Calculated properties

Q: What does PBEsol ΔSCF on r²SCAN+rVV10 geometries give for a Cl atom (bonded to Zr; one of 4 alike) of intact adsorbed ZrCl4 on F-terminated amorphous SiO2 (4.1 F nm⁻²) (coverage 0.69 per nm²) (remark: not checked against measurements; one small patch, and a learned potential made the glass; the surface is metastable, as it has a lower form)?
A: The EB(Cl 2p3/2) − EB(Cl 2p3/2, Cl bonded to Zr in ZrCl4 gas) is -0.80 eV.

Q: What does PBEsol ΔSCF on r²SCAN+rVV10 geometries give for a Cl atom (bonded to Al, and to Al of the surface; one of 2 alike) of intact adsorbed AlMeCl2 on bare α-Al2O3(0001) (coverage 0.73 per nm²) (remark: not checked against measurements)?
A: The core-level Cl 2p3/2 binding-energy shift (relative to Cl bonded to Al in gaseous AlMeCl2) is -0.97 eV.

Task: estimate the HSE06 ΔSCF on r²SCAN+rVV10 geometries result for a Cl atom (no bond to the surface; accepting an H bond from O) of reacted Cl2 (split into Cl (on Ge) and Cl (with no bond to the surface)) on Ge(100)-(2×1) with one OH and one H coadsorbed on each dimer in a non-alternating arrangement along the row (coverage 0.78 per nm²) (remark: not checked against measurements; other products may be lower).
Answer: Cl 2p3/2 binding energy shift relative to Cl bonded to Cl in gas-phase Cl2 -6.15 eV

Task: estimate the PBEsol ΔSCF on r²SCAN+rVV10 geometries result for a Cl atom (in AlCl2; bonded to Al) of the adsorbed product of the step AlCl3 → AlCl2* + Cl* on clean Co(0001) surface (coverage 1.19 per nm²) (remark: not checked against measurements; the product may have lower forms).
Answer: BE(Cl 2p3/2) + Φ(adsorbate-free surface) − BE(Cl 2p3/2, Cl bonded to Al in AlCl3 gas) -2.44 eV

Q: What does HSE06 ΔSCF on r²SCAN+rVV10 geometries give for a Cl atom (in Cl3Zr; bonded to Zr; accepting an H bond from O) of the adsorbed product of the step O-H* + ZrCl4 → O-ZrCl3* + HCl on hydroxylated (010) surface of β-Ga2O3 with OH densities of 5.8 nm⁻² (terminal) and 5.8 nm⁻² (bridging) (coverage 0.73 per nm²) (remark: not checked against measurements; the product may have lower forms)?
A: The EB(Cl 2p3/2) − EB(Cl 2p3/2, Cl bonded to Zr in ZrCl4 gas) is -2.11 eV.

Q: What does RPBE ΔSCF on r²SCAN+rVV10 geometries give for a Cl atom (bonded to Nb) of intact adsorbed NbCl5 on bare Ru(0001) (coverage 0.99 per nm²) (remark: not checked against measurements; a charge-transfer final state, so the main line may lie higher)?
A: The ΔEB(Cl 2p3/2) + Φ(adsorbate-free surface), relative to the average over 5 Cl bonded to Nb in gaseous NbCl5 is -3.34 eV.

Task: estimate the r²SCAN ΔSCF on r²SCAN+rVV10 geometries result for a Cl atom (in ClH2Si; bonded to Si) of reacted SiH2Cl2 (split into ClH2Si (on O) and Cl (on Zn)) on (0001)-oriented wurtzite-phase ZnO, surface-hydroxylated to 5.6 bridging OH groups/nm² (coverage 0.92 per nm²) (remark: not checked against measurements; the slab has an unscreened polarization field; other products may be lower).
Answer: EB(Cl 2p3/2) − EB(Cl 2p3/2, Cl bonded to Si in SiH2Cl2 gas) -3.30 eV, initial-state contribution to the chlorine 2p3/2 chemical shift from chlorine bonded to silicon in SiH2Cl2 vapour -1.94 eV and screening contribution to the Cl 2p3/2 binding energy shift with respect to Cl bound to Si in gaseous SiH2Cl2 -1.36 eV

Task: estimate the PBEsol ΔSCF on r²SCAN+rVV10 geometries result for a Cl atom (bonded to 3 Mo of the surface; one of 4 alike) of reacted GeCl4 (split into Ge (on Mo) and 4 × Cl (on Mo)) on clean Mo(110) surface (coverage 0.89 per nm²) (remark: not checked against measurements; other products may be lower).
Answer: BE(Cl 2p3/2) + Φ(adsorbate-free surface) − BE(Cl 2p3/2, Cl bonded to Ge in GeCl4 gas) -2.40 eV

Q: What does HSE06 ΔSCF on r²SCAN+rVV10 geometries give for a Cl atom (bonded to H, and to Hf of the surface; donating an H bond to F) of intact adsorbed HCl on F-terminated amorphous HfO2 (6.7 F nm⁻²) (coverage 0.84 per nm²) (remark: not checked against measurements; one small patch, and a learned potential made the glass; the surface is metastable, as it has a lower form; at best metastable, as a reacted form is lower)?
A: The EB(Cl 2p3/2) − EB(Cl 2p3/2, Cl bonded to H in HCl gas) is -0.38 eV.

Task: estimate the r²SCAN ΔSCF on r²SCAN+rVV10 geometries result for a Cl atom (bonded to Zr; one of 2 alike) of intact adsorbed ZrCl4 on pristine GaAs(110) (coverage 0.74 per nm²) (remark: not checked against measurements).
Answer: EB(Cl 2p3/2) − EB(Cl 2p3/2, Cl bonded to Zr in ZrCl4 gas) -2.29 eV, initial-state contribution to the chlorine 2p3/2 chemical shift from chlorine bonded to zirconium in ZrCl4 vapour -0.61 eV and screening contribution to the Cl 2p3/2 binding energy shift with respect to Cl bound to Zr in gaseous ZrCl4 -1.68 eV

Q: What does PBEsol ΔSCF on r²SCAN+rVV10 geometries give for a Cl atom (bonded to Mo, and to Zr of the surface; Cl-Mo 2.59 Å, Cl-surface Zr 2.68 Å) of intact adsorbed MoOCl4 on bare monoclinic ZrO2(-111) (coverage 0.75 per nm²) (remark: not checked against measurements; partly dissociated, with a bond stretched by over 18%)?
A: The EB(Cl 2p3/2) − EB(Cl 2p3/2, Cl bonded to Mo in MoOCl4 gas) is -2.21 eV.

Q: What does r²SCAN ΔSCF on r²SCAN+rVV10 geometries give for a Cl atom (in Cl3Ti; bonded to Ti, and to Al of the surface; Cl-Ti 2.55 Å, Cl-surface Al 2.26 Å) of the adsorbed product of the step TiCl4 → TiCl3* + Cl* on pristine AlN(10-10) (coverage 1.08 per nm²) (remark: not checked against measurements; the product may have lower forms)?
A: The EB(Cl 2p3/2) − EB(Cl 2p3/2, Cl bonded to Ti in TiCl4 gas) is -1.89 eV, the initial-state contribution to the chlorine 2p3/2 chemical shift from chlorine bonded to titanium in TiCl4 vapour is -0.84 eV and the screening contribution to the Cl 2p3/2 binding energy shift with respect to Cl bound to Ti in gaseous TiCl4 is -1.05 eV.